r2SCAN+rVV10 predicts that Mo(C6H6)2 adsorbed on bare W(110) (1.13 nm² cell) (remark: crowded by its periodic images; the adsorbed molecule has a nearly broken bond) has a shortest distance from the molecule's Mo to the surface's W of 2.55 Å, a shortest distance from the molecule's C to the surface's W of 2.08 Å, an elongation of the molecule's most stretched Mo-C bond on adsorption of 82 % and a net Bader charge of the adsorbed molecule of -2.24 e.